H|Ge1Si1|Cl at +0.2% strain with 15×10¹² holes per cm²; VASP (PBE, rigid bands); band gap change due to the Stark effect 15 meV